DFT results

According to rev-vdW-DF2//r2SCAN+rVV10, the reaction C6H6 → C6H5* + H* (by C-H scission) on clean Cu(111) surface (0.88 nm² surface unit cell) (remark: r2SCAN+rVV10 missed its lab check on barriers) has a transition-state energy relative to the adsorbed state of 1.66 eV and an apparent barrier (transition state vs. separated reactants) of 1.12 eV.